Compound; Case; Theory; Remark; d_min(H_ads-Ti_surf) [Å]
SiH3Cl on clean TiN(100); coverage 0.86 per nm², intact; RPBE; "the program warned about an electronic state; at best metastable, as a reacted form is lower in r2SCAN+rVV10"; 2.02
H2 on bare C54-phase TiSi2(001); coverage 0.64 per nm², intact; optB88-vdW; "the thin slab distorts; the surface is metastable, as it has a lower form"; 2.06